Q: What does r2SCAN give for Ag1 Al2 Sc2 (P4/mbm)?
A: The length of lattice vector a is 6.727 Å and the unit-cell edge length c is 4.334 Å.

Task: estimate the r²SCANh result for Rh substituting for Sb (3-fold site) in Sb2AsS2 (C2/m) (1 in 12).
Answer: calculated maximum gap around the Fermi energy 0.939 eV and calculated highest occupied to lowest unoccupied eigenvalue gap 0.939 eV

Task: estimate the r2SCAN result for a (110)-oriented Mn2 Ta1 Ti3 surface (P4/mmm) (t$_{film}$ = 8.4 Å).
Answer: density of electronic states g(E) within roughly 0.2 eV on either side of the Fermi level 0.973 states/eV per atom

Task: estimate the PBEsol result for the neutral copper vacancy (V$_{\mathrm{Cu}}$) (next to 3 Ag and 9 Cu) in Ag4 Cu3 (R$\bar{3}$m) (supercell size: 28 atoms, chemical potential limit: Cu-rich).
Answer: energy of formation 1.06 eV